crystal; symmetry; system; functional; remark; result
4H-SiC; -; P_C-P_Si complex, ground-state structure at each charge state q; DD-r2SCAN; "the pair may not be bound; not checked against measurements"; "lowest principal value of the elastic dipole (positive if it expands the crystal) (charge +2, Fermi level at the valence band top) 8.0 eV; middle principal value of the elastic dipole (positive if it expands the crystal) (charge +2, Fermi level at the valence band top) 16.3 eV; highest principal value of the elastic dipole (positive if it expands the crystal) (charge +2, Fermi level at the valence band top) 17.1 eV"
monoclinic HfO2; P21/c; C on O's site next to F on O's site, in its lowest form at each charge; r2SCAN meta-GGA; "the pair may not be bound; the supercell may bias an open shell's anisotropy; not checked against measurements"; "lowest principal value of the elastic dipole (positive if it expands the crystal) (charge +4, Fermi level at the valence band top) -7.0 eV; middle principal value of the elastic dipole (positive if it expands the crystal) (charge +4, Fermi level at the valence band top) 5.1 eV; highest principal value of the elastic dipole (positive if it expands the crystal) (charge +4, Fermi level at the valence band top) 11.8 eV"
diamond cubic Si; Fd-3m; B_Si-Te_Si complex, ground-state structure at each charge state q; r2SCAN meta-GGA; -; "lowest principal value of the elastic dipole (positive if it expands the crystal) (charge +1, Fermi level at the valence band top) -2.6 eV; middle principal value of the elastic dipole (positive if it expands the crystal) (charge +1, Fermi level at the valence band top) -2.6 eV; highest principal value of the elastic dipole (positive if it expands the crystal) (charge +1, Fermi level at the valence band top) -0.5 eV"
α-quartz SiO2; P3_221; H_i defect, ground-state structure at each charge state q; DD-r2SCAN; not checked against measurements; "lowest principal value of the elastic dipole (positive if it expands the crystal) (charge -1, Fermi level at the valence band top) -3.5 eV; middle principal value of the elastic dipole (positive if it expands the crystal) (charge -1, Fermi level at the valence band top) 6.8 eV; highest principal value of the elastic dipole (positive if it expands the crystal) (charge -1, Fermi level at the valence band top) 8.8 eV"
cubic Te1 Zn1; F-43m; H_i defect, ground-state structure at each charge state q; r2SCAN meta-GGA; not checked against measurements; "lowest principal value of the elastic dipole (positive if it expands the crystal) (charge +1, Fermi level at the valence band top) 5.0 eV; middle principal value of the elastic dipole (positive if it expands the crystal) (charge +1, Fermi level at the valence band top) 5.0 eV; highest principal value of the elastic dipole (positive if it expands the crystal) (charge +1, Fermi level at the valence band top) 6.8 eV"
θ-Al2O3; C2/m; F on O's site next to a vacancy of O, in the lowest form on its migration path; HSE06 hybrid DFT; "the pair may not be bound; a rival form or path lies close; not checked against measurements"; "lowest principal value of the elastic dipole (positive if it expands the crystal) (charge +3, Fermi level at the valence band top) 0.3 eV; middle principal value of the elastic dipole (positive if it expands the crystal) (charge +3, Fermi level at the valence band top) 5.2 eV; highest principal value of the elastic dipole (positive if it expands the crystal) (charge +3, Fermi level at the valence band top) 15.1 eV"
wurtzite GaN; -; Pt_Ga defect, ground-state structure at each charge state q; HSE06 hybrid DFT; not checked against measurements; "lowest principal value of the elastic dipole (positive if it expands the crystal) (charge -1, Fermi level at the valence band top) 4.5 eV; middle principal value of the elastic dipole (positive if it expands the crystal) (charge -1, Fermi level at the valence band top) 4.5 eV; highest principal value of the elastic dipole (positive if it expands the crystal) (charge -1, Fermi level at the valence band top) 14.8 eV"
monoclinic Ga1 In1 O4 Zn1; P2/m; O_i defect, cation-ordered structure, lowest-energy configuration for each charge state; r2SCAN meta-GGA; not checked against measurements; "lowest principal value of the elastic dipole (positive if it expands the crystal) (charge -2, Fermi level at the valence band top) -2.1 eV; middle principal value of the elastic dipole (positive if it expands the crystal) (charge -2, Fermi level at the valence band top) 9.8 eV; highest principal value of the elastic dipole (positive if it expands the crystal) (charge -2, Fermi level at the valence band top) 14.7 eV"
w-AlN; -; W_i defect, at the lowest point of the migration energy curve; r2SCAN meta-GGA; "the supercell may bias an open shell's anisotropy; not checked against measurements"; "lowest principal value of the elastic dipole (positive if it expands the crystal) (charge +2, Fermi level at the valence band top) 12.6 eV; middle principal value of the elastic dipole (positive if it expands the crystal) (charge +2, Fermi level at the valence band top) 22.7 eV; highest principal value of the elastic dipole (positive if it expands the crystal) (charge +2, Fermi level at the valence band top) 28.6 eV"
diamond (C); -; Al_C-O_C complex, ground-state structure at each charge state q; r2SCAN meta-GGA; -; "lowest principal value of the elastic dipole (positive if it expands the crystal) (charge 0) 19.9 eV; middle principal value of the elastic dipole (positive if it expands the crystal) (charge 0) 29.4 eV; highest principal value of the elastic dipole (positive if it expands the crystal) (charge 0) 51.1 eV"
baddeleyite (ZrO2); -; Ta_Zr defect, ground-state structure at each charge state q; r2SCAN meta-GGA; not checked against measurements; "lowest principal value of the elastic dipole (positive if it expands the crystal) (charge +1, Fermi level at the valence band top) -8.6 eV; middle principal value of the elastic dipole (positive if it expands the crystal) (charge +1, Fermi level at the valence band top) -5.0 eV; highest principal value of the elastic dipole (positive if it expands the crystal) (charge +1, Fermi level at the valence band top) -3.2 eV"
beta-Si3N4; P63/m; interstitial P, in the lowest form on its migration path; r2SCAN meta-GGA; "a rival form or path lies close; not checked against measurements"; "lowest principal value of the elastic dipole (positive if it expands the crystal) (charge +1, Fermi level at the valence band top) 3.1 eV; middle principal value of the elastic dipole (positive if it expands the crystal) (charge +1, Fermi level at the valence band top) 4.6 eV; highest principal value of the elastic dipole (positive if it expands the crystal) (charge +1, Fermi level at the valence band top) 15.2 eV"